{"compound": "alpha-quartz silica", "method": "PBEsol", "lattice parameter a [Å]": 4.958, "unit-cell edge length c [Å]": 5.452, "mass density [g cm⁻³]": 2.579, "mean distance to the closest neighbouring atom [Å]": 1.621, "minimum Si–neighbor distance d_min [Å]": 1.621, "lab value": "a = 4.914, c = 5.405 Å (α-quartz), density 2.651 g/cm³ (low quartz (trigonal))"}
{"compound": "Mg2GaGe", "space_group": "#5", "method": "PBEsol", "lattice parameter a [Å]": 4.101, "unit-cell parameter b [Å]": 9.653, "unit-cell edge length c [Å]": 3.964, "mass density [g cm⁻³]": 4.041, "mean distance to the closest neighbouring atom [Å]": 2.627, "mean nearest-neighbour (NN) distance of germanium for a coordination number of 9 [Å]": 2.810}
{"compound": "Ga3BN3P", "space_group": "#156", "method": "r²SCAN", "lattice parameter a [Å]": 3.188, "unit-cell edge length c [Å]": 10.57, "mass density [g cm⁻³]": 5.232, "mean distance to the closest neighbouring atom [Å]": 1.863}
{"compound": "In2AlBN4", "space_group": "#82", "method": "r²SCAN", "lattice parameter a [Å]": 4.581, "unit-cell edge length c [Å]": 8.520, "mass density [g cm⁻³]": 6.009, "mean distance to the closest neighbouring atom [Å]": 1.790, "shortest In–neighbor distance in the first coordination shell [Å]": 2.152, "maximum distance from In to its first-shell neighbors [Å]": 2.195}
{"compound": "ordered InP0.4As0.6", "space_group": "#8", "method": "HSE06", "lattice parameter a [Å]": 14.13, "unit-cell parameter b [Å]": 4.262, "unit-cell edge length c [Å]": 10.43, "mass density [g cm⁻³]": 5.230, "mean distance to the closest neighbouring atom [Å]": 2.584, "lattice angle β of the conventional cell [degrees]": 119.5}
{"compound": "LiNbRhGa", "space_group": "#216", "method": "r²SCAN", "lattice parameter a [Å]": 6.102, "mass density [g cm⁻³]": 7.966, "mean distance to the closest neighbouring atom [Å]": 2.642}
{"compound": "LaAu2Zn2", "space_group": "#69", "method": "r²SCAN", "lattice parameter a [Å]": 5.895, "unit-cell parameter b [Å]": 5.898, "unit-cell edge length c [Å]": 12.00, "mass density [g cm⁻³]": 10.56, "mean distance to the closest neighbouring atom [Å]": 2.753, "mean nearest-neighbour (NN) distance of zinc for a coordination number of 8 [Å]": 2.787}
{"compound": "Ga2AlN3", "space_group": "#119", "system": "under 5 GPa pressure", "method": "r²SCAN", "lattice parameter a [Å]": 3.132, "unit-cell edge length c [Å]": 13.24, "mass density [g cm⁻³]": 5.329, "mean distance to the closest neighbouring atom [Å]": 1.906, "shortest Al–neighbor distance in the first coordination shell [Å]": 1.879, "maximum distance from Al to its first-shell neighbors [Å]": 1.879}
{"compound": "aluminum chloride (AlCl3)", "space_group": "#148", "system": "under 4.5 GPa pressure", "method": "HSE06+D3", "lattice parameter a [Å]": 5.761, "unit-cell edge length c [Å]": 16.33, "mass density [g cm⁻³]": 2.830, "mean distance to the closest neighbouring atom [Å]": 2.286, "shortest Cl–neighbor distance in the first coordination shell [Å]": 2.286, "maximum distance from Cl to its first-shell neighbors [Å]": 2.288, "lab value": "AlCl3 (C2/m) at ambient pressure: density 2.48 g/cm³ (298 K)"}
{"compound": "SiC", "space_group": "P42/mnm", "system": "+0.8% biaxial strain in the (001) plane", "method": "r²SCAN", "lattice parameter a [Å]": 5.330, "unit-cell edge length c [Å]": 3.068, "mass density [g cm⁻³]": 3.056, "mean distance to the closest neighbouring atom [Å]": 1.864, "shortest Si–neighbor distance in the first coordination shell [Å]": 1.864, "maximum distance from Si to its first-shell neighbors [Å]": 1.916, "lab value": "unstrained SiC (6H, P63mc): density 3.21 g/cm³"}
{"compound": "ZrSn2S4Se2", "space_group": "#156", "system": "-1.5% [11-20] uniaxial strain", "method": "r2SCAN+D3(BJ)", "lattice parameter a [Å]": 3.706, "unit-cell edge length c [Å]": 18.08, "mass density [g cm⁻³]": 4.791, "mean distance to the closest neighbouring atom [Å]": 2.589, "shortest Se–neighbor distance in the first coordination shell [Å]": 2.665, "maximum distance from Se to its first-shell neighbors [Å]": 2.696}
{"compound": "LaZnSi", "space_group": "#47", "method": "r²SCAN", "lattice parameter a [Å]": 4.203, "unit-cell parameter b [Å]": 4.418, "unit-cell edge length c [Å]": 7.257, "mass density [g cm⁻³]": 5.727, "mean distance to the closest neighbouring atom [Å]": 2.692}
{"compound": "BaSrAg2S2Se", "space_group": "#8", "system": "under 2 GPa pressure", "method": "r²SCAN", "lattice parameter a [Å]": 14.56, "unit-cell parameter b [Å]": 4.359, "unit-cell edge length c [Å]": 6.024, "mass density [g cm⁻³]": 5.341, "mean distance to the closest neighbouring atom [Å]": 2.674, "shortest Se–neighbor distance in the first coordination shell [Å]": 2.668}
{"compound": "AuCu", "space_group": "#141", "method": "r²SCAN", "lattice parameter a [Å]": 3.799, "unit-cell edge length c [Å]": 8.116, "mass density [g cm⁻³]": 14.77, "mean distance to the closest neighbouring atom [Å]": 2.686, "minimum Au–neighbor distance d_min [Å]": 2.686, "lab value": "AuCu (tetra-auricupride, P4/mmm): density 15.03 g/cm³"}
{"compound": "GaAl3SbAs3", "space_group": "#160", "system": "-2.4% [1-100] uniaxial strain", "method": "r²SCAN", "lattice parameter a [Å]": 4.031, "unit-cell edge length c [Å]": 40.32, "mass density [g cm⁻³]": 4.297, "mean distance to the closest neighbouring atom [Å]": 2.471, "shortest As–neighbor distance in the first coordination shell [Å]": 2.448, "maximum distance from As to its first-shell neighbors [Å]": 2.485}
{"compound": "YCo2P2", "space_group": "#139", "method": "r²SCAN", "lattice parameter a [Å]": 3.836, "unit-cell edge length c [Å]": 9.348, "mass density [g cm⁻³]": 6.489, "mean distance to the closest neighbouring atom [Å]": 2.373, "shortest Co–neighbor distance in the first coordination shell [Å]": 2.224, "maximum distance from Co to its first-shell neighbors [Å]": 2.224}